{"formula": "Mg2Zn3O5", "sg": "Imm2", "case": "neutral oxygen vacancy (V_O) (site 2 of 3), 30-atom supercell, referenced to the pure elements", "xc": "PBEsol+D3(BJ)", "remark": "doubtful: it includes the strain energy of another functional's geometry", "defect formation energy [eV]": 5.05}
{"formula": "Sc2InAl2N5", "sg": "Cm", "case": "neutral antisite indium on the aluminum sublattice (In_Al) (6-fold site), 30-atom supercell, referenced to the pure elements", "xc": "r²SCAN", "remark": "doubtful: it includes the strain energy of another functional's geometry", "defect formation energy [eV]": 2.98}
{"formula": "In2GaAlO6", "sg": "P-6m2", "case": "neutral oxygen vacancy (V_O) (next to 1 Al), 30-atom supercell, referenced to the pure elements", "xc": "GGA-PBE", "defect formation energy [eV]": 4.44}
{"formula": "beta′-Ni2TiAl", "case": "neutral antisite aluminum on the nickel sublattice (Al_Ni), 32-atom supercell, referenced to the pure elements", "xc": "GGA-PBEsol", "defect formation energy [eV]": 0.93}
{"formula": "YSc2InN4", "sg": "I-4m2", "case": "neutral nitrogen self-interstitial (N_i), 32-atom supercell, referenced to the pure elements", "xc": "GGA-PBE", "defect formation energy [eV]": 2.59}
{"formula": "γ-CuI", "sg": "F-43m", "case": "neutral iodine vacancy (V_I), in the copper-rich limit, using a cell of 32 atoms", "xc": "LDA", "defect formation energy [eV]": 1.75}
{"formula": "Hf2Ta3C5", "sg": "C2/m", "case": "neutral C vacancy (next to 3 Hf and 3 Ta), 30-atom cell, from the pure elements", "xc": "GGA-PBEsol", "defect formation energy [eV]": 0.92}
{"formula": "TaMoN2", "sg": "P-3m1", "case": "neutral carbon interstitial (C_i), 32-atom supercell, referenced to the pure elements", "xc": "PET-OMat-S (machine-learned potential)", "defect formation energy [eV]": 3.93}